First-principles data

β-Ga2O3 (space group C2/m), Ti on Ga's site next to a vacancy of Ga, charge -2, on the Ga site with 4 O at 1.84 to 1.87 Å, atom: O with 2 Ga at 1.83 to 1.93 Å and 1 Ti at 1.99 Å, 1.8 Å from the defect by DFT-r2SCAN → ground-state q$_{Bader}$(O) -1.27 e, change in O Bader charge relative to the perfect crystal 0.03 e
a-HfO$_{2}$ with OH coverage of 6.7 nm⁻², surface O atom (bonded to 2 Hf; 1.0 Å below the adsorbate-free surface's top heavy atom) beside the adsorbed product of the step O-H* + O-Hf(NEtMe)3* → (O)2Hf(NEtMe)2* + HNEtMe (earlier: Hf(NEtMe)4 binds at O-H and loses NEtMe as HNEtMe), surface coverage 0.84 nm⁻² by r²SCAN on r²SCAN+rVV10 geometries (remark: one small patch, and a learned potential made the glass; the product may have lower forms) → Bader atomic charge q(O) in the electronic ground state -1.25 e, Bader charge on core-ionised O, counting the hole's positive charge -0.74 e
In$_{2}$O$_{3}$(111) (bixbyite, clean surface), surface O atom (bonded to H and 3 In; 0.1 Å above the adsorbate-free surface's top heavy atom) beside reacted H2S (split into SH (on In) and H (on O)), surface coverage 0.56 nm⁻² by r²SCAN on r²SCAN+rVV10 geometries (remark: other products may be lower) → Bader atomic charge q(O) in the electronic ground state -1.32 e, Bader charge on core-ionised O, counting the hole's positive charge -0.85 e
HfZrO$_{4}$ (space group Pc, #7), $\mathrm{Ta_{Hf}}$–$\mathrm{Y_{Zr}}$ pair, polar orthorhombic phase, Hf and Zr in alternate (001) planes, charge 0, atom: O with 1 Ta at 1.96 Å, 1 Zr at 2.16 Å and 1 Y at 2.19 Å, 2.0 Å from the defect by DFT-r2SCAN → ground-state q$_{Bader}$(O) -1.28 e, change in O Bader charge relative to the perfect crystal 0.04 e
monoclinic ZrO2 (space group P21/c), Ta on Zr's site next to interstitial H, charge 0, atom: O with 1 Ta at 1.96 Å and 2 Zr at 2.11 to 2.22 Å, 2.0 Å from the defect by DFT-r2SCAN → ground-state q$_{Bader}$(O) -1.26 e, change in O Bader charge relative to the perfect crystal 0.04 e
clean anatase-TiO$_{2}$(101) slab, surface O atom (bonded to 2 Ti, and to Al of the adsorbate; level with the adsorbate-free surface's top heavy atom) beside intact adsorbed AlCl3, surface coverage 0.86 nm⁻² by r²SCAN on r²SCAN+rVV10 geometries → Bader atomic charge q(O) in the electronic ground state -1.36 e, Bader charge on core-ionised O, counting the hole's positive charge -0.84 e
chlorinated α-Al$_{2}$O$_{3}$(0001) surface holding 5.1 bridging OH and 5.1 terminal Cl per nm², surface O atom (bonded to 3 Al, and to Ti of the adsorbate; 2.6 Å below the adsorbate-free surface's top heavy atom; one of 3 alike) beside the adsorbed product of the step O-H* + Ti(OiPr)4 → O-Ti(OiPr)3* + iPrOH, surface coverage 0.73 nm⁻² by r²SCAN on r²SCAN+rVV10 geometries (remark: the product may have lower forms) → Bader atomic charge q(O) in the electronic ground state -1.61 e, Bader charge on core-ionised O, counting the hole's positive charge -0.94 e, initial-state ΔBE(O 1s) range across like atoms (max − min) 0.44 eV
hydroxylated wurtzite ZnO(0001) (5.6 bridging OH/nm²), surface O atom (bonded to Zn, and to C of the adsorbate; accepting an H bond from O; 0.7 Å above the adsorbate-free surface's top heavy atom) beside reacted HCOOH (split into OH (on Zn) and CHO (on O and Zn)), surface coverage 0.92 nm⁻² by r²SCAN on r²SCAN+rVV10 geometries (remark: the slab has an unscreened polarization field; other products may be lower) → Bader atomic charge q(O) in the electronic ground state -1.25 e, Bader charge on core-ionised O, counting the hole's positive charge -0.73 e
A-La$_{2}$O$_{3}$, $\mathrm{Zr_{La}}$–$\mathrm{H_{i}}$ pair, in the q = -2 charge state by DFT-r2SCAN → Bader charge of one O atom 0.4 Å from the defect center -1.38 e, Bader charge of one La atom 2.2 Å from the defect center 2.05 e, Bader charge of one La atom 2.4 Å from the defect center 2.07 e, Bader charge of one La atom 2.5 Å from the defect center 2.07 e, Bader charge of one O atom 2.5 Å from the defect center -1.38 e, average partial charge from Bader analysis of 2 oxygen atoms 2.9 Å away from the defect center -1.36 e
a-Ta$_{2}$O$_{5}$ with OH coverage of 4.7 nm⁻², O atom (in C3H8AlO2; bonded to H and Al) of the adsorbed product of the step O-AlMe(OiPr)* + H2O → O-Al(OH)(OiPr)* + CH4 (earlier: AlMe2(OiPr) monomer binds at O-H and loses Me as CH4), surface coverage 0.79 nm⁻² by r²SCAN on r²SCAN+rVV10 geometries (remark: one small patch, and a learned potential made the glass; the surface is metastable, as it has a lower form; the product may have lower forms) → Bader atomic charge q(O) in the electronic ground state -1.45 e, Bader charge on core-ionised O, counting the hole's positive charge -0.87 e, increase in the adsorbate's Bader electron population with the core hole (an overestimate of the charge transfer) 0.12
an extra O atom in amorphous ZrB2, in one cell, at the highest saddle of the easiest endless path, with nearby atoms B 1.43, Zr 2.06, Zr 2.08 Å away by DFT-r2SCAN (remark: a learned potential made the glass) → Bader charge Q$_{B}$ of oxygen -1.54 e, approx. partial volume V_O 13.0 Å^3, maximum host-atom displacement (Zr atom) 0.48 Å
one additional O atom incorporated in an amorphous Mo$_{36}$Si$_{18}$N$_{46}$ matrix, in one cell, at the highest saddle of the easiest endless path, with nearby atoms Si 1.61, Mo 1.89, N 2.22 Å away by DFT-r2SCAN (remark: a learned potential made the glass) → Bader charge Q$_{B}$ of oxygen -1.36 e, approx. partial volume V_O 12.4 Å^3, change in the cell's magnetic moment on adding O -0.32 μB, maximum host-atom displacement (Si atom) 0.39 Å
Ru(0001), with a quarter layer of O in hcp hollows (2×2), O atom (bonded to C, and to Ru of the surface; one of 3 alike) of intact adsorbed Co(CO)3(NO), coverage 0.99 per nm² by r²SCAN on r²SCAN+rVV10 geometries → Bader atomic charge q(O) in the electronic ground state -1.09 e, Bader charge on core-ionised O, counting the hole's positive charge -0.73 e, increase in the adsorbate's Bader electron population with the core hole (an overestimate of the charge transfer) 0.86
tetragonal SrTiO3 (space group I4/mcm), Al on Ti's site next to F on O's site, charge 0, on the O site with 2 Ti at 1.96 Å and 4 Sr at 2.76 Å by DFT-r2SCAN → Bader charge of one O atom 4.8 Å from the defect center -1.29 e, Bader charge of one O atom 5.0 Å from the defect center -1.27 e
amorphous Si$_{2}$N$_{2}$O with surface densities of 1.7 NH$_{2}$, 3.4 OH and 3.4 NH per nm², O atom (bonded to C, and to Si of the surface; accepting an H bond from O) of intact adsorbed butanal, surface coverage 0.85 nm⁻² by r²SCAN on r²SCAN+rVV10 geometries (remark: one small patch, and a learned potential made the glass; the surface is metastable, as it has a lower form) → Bader atomic charge q(O) in the electronic ground state -1.36 e, Bader charge on core-ionised O, counting the hole's positive charge -0.79 e, increase in the adsorbate's Bader electron population with the core hole (an overestimate of the charge transfer) 0.27
amorphous SiO$_{2}$ slab with 2.1 –OSiMe3/nm² and 2.1 OH/nm² on its surface, O atom (in C2HF3O2; bonded to C, and to Si of the surface) of reacted CF3COOH (turned into C3H4F3O2 (with CH3 from the slab, on Si)), surface coverage 0.69 nm⁻² by r²SCAN on r²SCAN+rVV10 geometries (remark: one small patch, and a learned potential made the glass; the surface is metastable, as it has a lower form; other products may be lower) → Bader atomic charge q(O) in the electronic ground state -1.39 e, Bader charge on core-ionised O, counting the hole's positive charge -0.79 e, increase in the adsorbate's Bader electron population with the core hole (an overestimate of the charge transfer) 0.32
orthorhombic Hf0.5Zr0.5O2 between W(001) electrodes with 6.0 more O per nm², O atom (bonded to 1 W at 2.00 Å and 2 Zr at 2.09 to 2.12 Å; 3.4 Å from the defect's centre; 2.1 Å into the orthorhombic Hf0.5Zr0.5O2 from the electrode's outer plane that the polarization points towards) at C on O's site (in the electrode's outer plane that the polarization points towards) in a stack by DFT-r2SCAN (remark: one small model of the interface; the stack has a lower, rebuilt form; atoms move off their sites) → net atomic charge of O from Bader analysis of the ground state -1.32 e, number of electrons gained by the core-ionized atom in bands within ~1 eV of E$_{F}$ -0.02
clean GaAs(110) surface, O atom (bonded to 2 O) of intact adsorbed O3, surface coverage 0.74 nm⁻² by r²SCAN on r²SCAN+rVV10 geometries (remark: at best metastable, as a reacted form is lower; a bond of the surface opens; less sure, as electrons probably drifted into a level that the hole pulls down) → Bader charge on core-ionised O, counting the hole's positive charge -0.07 e, increase in the adsorbate's Bader electron population with the core hole (an overestimate of the charge transfer) 0.76
a-InGaZnO$_{4}$ with OH coverage of 6.9 nm⁻², O atom (in C4H13N2OTi; bonded to H and Ti; donating an H bond to O) of the adsorbed product of the step O-Ti(NMe2)3* + H2O → O-Ti(NMe2)2(OH)* + HNMe2 (earlier: Ti(NMe2)4 binds at O-H and loses NMe2 as HNMe2), surface coverage 0.86 nm⁻² by r²SCAN on r²SCAN+rVV10 geometries (remark: one small patch, and a learned potential made the glass; the surface is metastable, as it has a lower form; the product may have lower forms) → Bader atomic charge q(O) in the electronic ground state -1.22 e, Bader charge on core-ionised O, counting the hole's positive charge -0.79 e, increase in the adsorbate's Bader electron population with the core hole (an overestimate of the charge transfer) 0.23
rhombohedral LaAlO$_{3}$, point defect $\mathrm{Hf_{Al}}$, in the q = +1 charge state by DFT-r2SCAN → average partial charge from Bader analysis of 6 oxygen atoms 2.0 Å away from the defect center -1.45 e, average partial charge from Bader analysis of 8 lanthanum atoms 3.4 Å away from the defect center 2.15 e, Bader charge of one Al atom 3.8 Å from the defect center 2.52 e, Bader charge of one Al atom 5.4 Å from the defect center 2.52 e
SnO2 (space group P42/mnm), rutile-type structure by DFT-r2SCAN → Bader charge of O on the site beside 3 Sn -1.30 e, Bader charge of Sn on the site beside 6 O 2.60 e
wurtzite BeO, $\mathrm{F_{O}}$–$\mathrm{F_{O}}$ pair, in the q = -2 charge state by DFT-r2SCAN (remark: leaves out electrons in basins with no nucleus) → average partial charge from Bader analysis of 2 oxygen atoms 3.5 Å away from the defect center -1.71 e, Bader charge of one Be atom 3.5 Å from the defect center 1.46 e
pristine β-Si$_{3}$N$_{4}$(0001), O atom (bonded to N, and to Si of the surface) of intact adsorbed N2O, surface coverage 0.67 nm⁻² by r²SCAN on r²SCAN+rVV10 geometries (remark: the surface is metastable, as it has a lower form; less sure, as electrons probably drifted into a level that the hole pulls down) → Bader charge on core-ionised O, counting the hole's positive charge -0.54 e, increase in the adsorbate's Bader electron population with the core hole (an overestimate of the charge transfer) 0.43
OH/H-terminated Si(100)-(2×1) (one of each per dimer, all OH on the same side of the dimer row), surface O atom (bonded to Si, and to Si of the adsorbate; level with the adsorbate-free surface's top heavy atom; one of 2 alike) beside the adsorbed product of the step O-H* + O-Si(SiCl3)Cl2* → (O)2Si(SiCl3)Cl* + HCl (earlier: Si2Cl6 binds at O-H and loses Cl as HCl; SiCl3 = trichlorosilyl), surface coverage 0.85 nm⁻² by r²SCAN on r²SCAN+rVV10 geometries (remark: the surface is metastable, as it has a lower form; the product may have lower forms) → Bader atomic charge q(O) in the electronic ground state -1.63 e, Bader charge on core-ionised O, counting the hole's positive charge -0.95 e